DFT results

RhTi2 in I4/mmm, tin atom occupying a titanium lattice site, site fraction 1/18 by PET-MAD-S 1.6 (machine-learned potential) → substitution energy 0.60 eV
Pd3S in Cmcm, Cd substituting for Pd (10-fold site), 1 in 24 by r2SCAN → substitution energy 0.16 eV
Li4OsH6 in R-3c, Ir substituting for Os, 1 in 4 by r2SCAN → substitution energy 0.57 eV
CuAg3 in P4/nmm, gold atom occupying a silver lattice site (site 3 of 3), site fraction 1/24 by r2SCAN+SOC (remark: doubtful: it includes the strain energy of another functional's geometry) → substitution energy -0.35 eV
PtCoRh2La6 in R3, silver atom occupying a rhodium lattice site (next to 1 Co and 6 La), site fraction 1/8 by LDA (remark: doubtful: it includes the strain energy of another functional's geometry) → substitution energy 1.53 eV
RhLaC2 in P4_1, palladium atom occupying a rhodium lattice site, site fraction 1/8 by r2SCAN → substitution energy 0.58 eV
SrB2S4 in R-3, arsenic atom occupying a sulfur lattice site (2-fold site), site fraction 1/24 by SevenNet-0 (machine-learned potential) → substitution energy 1.66 eV
barium zirconate in I4/mcm, strontium atom occupying a barium lattice site, site fraction 1/8 by PBEsol → substitution energy 0.20 eV